When the gas-phase dissociation BF3(OMe2)⁺ (in loosely held pieces) → BF3⁺ + Me2O is calculated with ωB97M-V//ωB97X-D3(BJ) (remark: not checked against measurements; unsure, as CCSD(T) disagrees), the D(0 K) is 5.64 eV. When the gas-phase dissociation YCl2(OEt)⁺ → YCl2 + OEt⁺ (rearranged) is calculated with ωB97M-V//ωB97X-D3(BJ) (remark: not checked against measurements), the D(0 K) is 1.80 eV. We ran ωB97M-V//ωB97X-D3(BJ) on the gas-phase dissociation GeMeI3⁺ (rearranged) → GeI3⁺ + CH3 (remark: not checked against measurements) and found that its D(0 K) is 1.67 eV. We ran ωB97M-V//ωB97X-D3(BJ) on gas-phase elimination of atomic oxygen from SbOBr⁺ yielding SbBr⁺ (remark: not checked against measurements) and found that its D(0 K) is 2.78 eV. We ran ωB97M-V//ωB97X-D3(BJ) on the gas-phase dissociation Si(NMe2)3(OiPr)⁺ → Si(NMe2)2(OiPr)⁺ + NMe2 (remark: not checked against measurements) and found that its D(0 K) is 2.20 eV. We ran ωB97M-V//ωB97X-D3(BJ) on O atom loss from gas-phase CF3O⁻ to give CF3⁻ (parent molecule: trifluoromethoxy radical) (remark: not checked against measurements) and found that its D(0 K) is 6.90 eV. When WI6⁺(g) dissociating from its rearranged geometry to WI5(g) and I⁺(g) is calculated with ωB97M-V//ωB97X-D3(BJ) (remark: not checked against measurements; far from the other functionals; includes a large, rough spin-orbit shift), the D(0 K) is 3.47 eV. When the gas-phase dissociation Zn(NHMe)2⁺ → Zn(NHMe) + NHMe⁺ (rearranged) is calculated with ωB97M-V//ωB97X-D3(BJ) (remark: not checked against measurements), the D(0 K) is 1.28 eV.